First-principles data

- CNZr$_{6}$ in P$\bar{3}$1c, B$_{N}$ defect, site fraction 1/4: r2SCAN ΔE$_{sub}$ 3.55 eV
- hexagonal BaFeO$_{3}$, Cd$_{Fe}$ defect (site 2 of 2), site fraction 1/6: BEEF-vdW (remark: doubtful: it includes the strain energy of another functional's geometry) ΔE$_{sub}$ 2.57 eV
- C15 LaRh$_{2}$ in Fd$\bar{3}$m, Ni$_{Rh}$ defect, site fraction 1/16: LDA (remark: doubtful: it includes the strain energy of another functional's geometry) ΔE$_{sub}$ 0.26 eV
- RuIrCu2Al8 in P422, Ag substituting for Cu (next to 8 Al and 2 Ru), 1 in 8: AM05 (remark: doubtful: it includes the strain energy of another functional's geometry) ΔE$_{sub}$ 0.88 eV
- hexagonal MnCoGe in P63/mmc, Pd substituting for Co, 1 in 12: PET-OMat-S (machine-learned potential) ΔE$_{sub}$ 0.10 eV
- Ga$_{2}$SSe, Bi$_{Se}$ defect in a sheet, site fraction 1/8: r2SCAN+D4 (remark: doubtful: it includes the strain energy of another functional's geometry) ΔE$_{sub}$ 2.66 eV
- Ti8C3N4 in C2/m, P substituting for C (site 2 of 2), 1 in 6: LDA (remark: doubtful: it includes the strain energy of another functional's geometry) ΔE$_{sub}$ 1.78 eV
- As$_{4}$BeCdSi$_{2}$ in I$\bar{4}$, Al$_{Cd}$ defect, site fraction 1/4: r2SCAN+D3(BJ)+SOC ΔE$_{sub}$ 0.25 eV
- AlN$_{2}$Y in P$\bar{4}$m2, Ge$_{Al}$ defect, site fraction 1/8: r2SCAN+SOC (remark: doubtful: it includes the strain energy of another functional's geometry) ΔE$_{sub}$ 3.47 eV
- Heusler AlCo$_{2}$Nb, Zr$_{Nb}$ defect, site fraction 1/8: PBEsol ΔE$_{sub}$ -0.45 eV
- Ca3N2 in R-3c, Bi substituting for Ca, 1 in 18: LDA (remark: doubtful: it includes the strain energy of another functional's geometry) ΔE$_{sub}$ 2.70 eV
- As$_{3}$Ga$_{2}$In$_{2}$Sb in Fmm2, Si$_{Sb}$ defect, site fraction 1/4: HSE06 ΔE$_{sub}$ 1.39 eV
- Ag$_{2}$Ba$_{2}$F$_{2}$SeTe in P4mm, S$_{Se}$ defect, site fraction 1/4: LDA (remark: doubtful: it includes the strain energy of another functional's geometry) ΔE$_{sub}$ -0.37 eV
- tetragonal SrTiO3 in I4/mcm, F substituting for O (6-fold site), 1 in 24: SevenNet-0 (machine-learned potential) ΔE$_{sub}$ -0.60 eV
- SnGeBi4Te8, Pb substituting for Bi (site 2 of 2) in a sheet, 1 in 8: HSE06 (remark: doubtful: it includes the strain energy of another functional's geometry) ΔE$_{sub}$ 0.10 eV
- RuSc$_{6}$Te$_{2}$ in P31m, Se$_{Te}$ defect, site fraction 1/6: HSE06 ΔE$_{sub}$ -0.50 eV
- BaGeO$_{5}$Zr in C2/c, Bi$_{Ge}$ defect, site fraction 1/4: PBEsol ΔE$_{sub}$ 3.51 eV
- Al$_{3}$Co$_{2}$Nb in P4/mmm, Cd$_{Al}$ defect (8-fold site), site fraction 1/12: r2SCAN+rVV10 ΔE$_{sub}$ 2.53 eV
- zinc-blende ZnS in F-43m, Ta substituting for Zn, 1 in 27: r2SCAN+D3(BJ)-ATM (remark: doubtful) ΔE$_{sub}$ 3.42 eV
- MnNi3Se4 in P-43m, S substituting for Se, 1 in 16: optB86b-vdW (remark: doubtful: it includes the strain energy of another functional's geometry) ΔE$_{sub}$ -0.59 eV
- MgAg2Sn in P4/mmm, Al substituting for Sn, 1 in 8: vdW-DF (remark: doubtful: it includes the strain energy of another functional's geometry) ΔE$_{sub}$ -0.24 eV
- Mg3La4Y in P4/mmm, Sr substituting for Y, 1 in 4: HSE06 ΔE$_{sub}$ 0.42 eV
- KTe$_{2}$Tl in I4/mcm, Pb$_{Tl}$ defect, site fraction 1/8: r2SCAN (remark: doubtful) ΔE$_{sub}$ -0.06 eV
- hexagonal Si$_{3}$Ti$_{5}$, Zn$_{Si}$ defect, site fraction 1/18: MACE-MPA-0 (machine-learned potential) ΔE$_{sub}$ 1.90 eV
- HfSe$_{8}$TiZr$_{2}$ in P3m1, In$_{Zr}$ defect (site 1 of 2), site fraction 1/8: SOGGA (remark: doubtful: it includes the strain energy of another functional's geometry) ΔE$_{sub}$ 3.61 eV
- B$_{2}$CoFe$_{4}$Si in Fmmm, Ga$_{B}$ defect, site fraction 1/8: PET-OMat-S (machine-learned potential) ΔE$_{sub}$ 1.99 eV
- Pd$_{2}$Ti in I4/mmm, Fe$_{Pd}$ defect, site fraction 1/18: r2SCAN+rVV10 ΔE$_{sub}$ 1.26 eV
- Ba$_{2}$N$_{3}$P in P$\bar{1}$, Pb$_{Ba}$ defect (11-fold site), site fraction 1/12: vdW-DF-cx (remark: doubtful: it includes the strain energy of another functional's geometry) ΔE$_{sub}$ 2.92 eV
- Ge$_{3}$Si$_{2}$Sn$_{3}$ in Pmm2, C$_{Si}$ defect (next to 2 Ge and 2 Sn), site fraction 1/8: MACE-MPA-0+D3(BJ) (machine-learned potential) ΔE$_{sub}$ 1.92 eV
- Hg$_{4}$MgTe$_{5}$ in Cm, Sb$_{Te}$ defect (site 5 of 5), site fraction 1/15: vdW-DF (remark: doubtful: it includes the strain energy of another functional's geometry) ΔE$_{sub}$ 1.18 eV
- Pd$_{12}$Sr in Immm, Ag$_{Pd}$ defect (site 2 of 3), site fraction 1/24: PET-OMat-S (machine-learned potential) ΔE$_{sub}$ -0.19 eV
- ε-CW$_{2}$, Mo$_{W}$ defect, site fraction 1/18: WC (remark: doubtful: it includes the strain energy of another functional's geometry) ΔE$_{sub}$ -0.21 eV